First-principles data

* Rb3SiS3 (space group C2/m): r2SCAN+rVV10 electron effective mass along the b axis 0.41 m_0, electron effective mass at 8° from [10−1] 0.47 m_0, electron effective mass at 13° from [101] 4.0 m_0
* tetragonal Cs₂NaTiOF₅ (space group No. 107): DFT (r2SCAN) conduction-band effective mass parallel to the ab plane 20 m_0
* CaEuH2I2 (space group P4mm): r2SCAN+rVV10 conduction-band effective mass parallel to the ab plane 0.58 m_0, electron mass parallel to the c-axis 0.43 m_0
* orthorhombic SnO(SeO₃) (space group No. 46): DFT (r2SCAN) effective mass of electrons along the crystallographic a axis 0.45 m_0, electron mass parallel to the c-axis 0.81 m_0, electron effective mass along the b axis 1.2 m_0
* Hg3AsSe4I (space group P63mc): r2SCAN+rVV10 conduction-band effective mass parallel to the ab plane 0.19 m_0, electron mass parallel to the c-axis 0.61 m_0
* Ruddlesden–Popper Sr₄Ti₃O₁₀: DFT (r2SCAN) conduction-band effective mass parallel to the ab plane 0.45 m_0
* rhombohedral ZnAlPS (space group No. 160): DFT (r2SCAN) conduction-band effective mass parallel to the ab plane 0.36 m_0, electron mass parallel to the c-axis 0.42 m_0
* orthorhombic KSr₂Cd₂Sb₃ (space group No. 62): r2SCAN+rVV10 electron effective mass along the b axis 0.12 m_0, electron mass parallel to the c-axis 0.49 m_0, effective mass of electrons along the crystallographic a axis 0.79 m_0
* tetragonal BaIr₄In₂Sn₄ (space group No. 121): DFT (r2SCAN) conduction-band effective mass parallel to the ab plane 0.68 m_0, electron mass parallel to the c-axis 0.70 m_0
* rhombohedral Rb₃Tl₃PtO₈ (space group No. 166): DFT (r2SCAN) conduction-band effective mass parallel to the ab plane 0.55 m_0, electron mass parallel to the c-axis 0.52 m_0
* triclinic Hf₂ON₂ (space group No. 1): DFT (r2SCAN) electron effective mass at 10° from [011] 0.59 m_0, electron effective mass at 22° from the normal to the bc plane 0.73 m_0, electron effective mass at 22° from [01−1] 0.79 m_0
* monoclinic In₇GaO₁₂ (space group No. 15): DFT (r2SCAN) me* (⊥ ab) 0.21 m_0, electron effective mass along the b axis 0.21 m_0, effective mass of electrons along the crystallographic a axis 0.21 m_0